Computed values

Y adatom on Ir(111) / r2SCAN+rVV10 / nearest-neighbor Ir distance at the saddle point of the minimum-barrier hop 2.59 Å / perpendicular height at the transition state for the most favourable hop, referenced to the clean surface's highest atom 2.18 Å / Bader charge at the transition state of the lowest-barrier hop 1.60 e / magnitude of the Hirshfeld atomic spin population N↑ − N↓ of the adatom at the easiest hop's saddle point 0.00 μB